Computed values

Calculations on a Ga atom (neighbours O at 1.82, 1.86 and 1.86 Å; nearest metal Zn at 2.96 Å; 2.03 Å from the defect) with the most spin in its sphere at an O vacancy holding one H (charge 0; as H on metal; the missing O was bonded to 1 In, 1 Ga and 1 Zn; nearest metals Ga at 2.0 Å, In at 2.0 Å, Zn at 2.1 Å, Zn at 2.8 Å and Ga at 3.0 Å) in InGaZnO₄ quenched into the amorphous state at 3 K ps⁻¹ with HSE06 on r2SCAN geometries (remark: a learned potential made the glass; it may ionize in a larger cell; this form is never the stable one in HSE06) yield a net s spin on the atom (in its PAW sphere) of 0.081 electrons, a net p spin on the atom (in its PAW sphere) of 0.082 electrons and a net d spin on the atom (in its PAW sphere) of 0.008 electrons.